At the r2SCAN+rVV10 level, Tl₅ScO₄ (P2₁/m, no. 11) shows a volume of 20.3 Å3/atom.